Computed values

We ran hybrid DFT (HSE06) on interstitial Ta in monoclinic HfO2 in P21/c (charge -2, spin 1/2, about C1 symmetry) (remark: this charge is never the stable one) and found that its combined contribution of all hafnium atoms to the net spin magnetisation is 0.19 electrons, its combined contribution of all oxygen atoms to the net spin magnetisation is 0.31 electrons and its combined contribution of all tantalum atoms to the net spin magnetisation is 0.51 electrons.
We ran hybrid DFT (HSE06) on a vacancy–vacancy defect pair (V_{O}–V_{O}) in hafnon (hafnium silicate) (defect charge -3, electron spin 1/2, point symmetry ~C1) and found that its combined contribution of all hafnium atoms to the net spin magnetisation is 0.65 electrons, its combined contribution of all oxygen atoms to the net spin magnetisation is 0.23 electrons and its combined contribution of all silicon atoms to the net spin magnetisation is 0.12 electrons.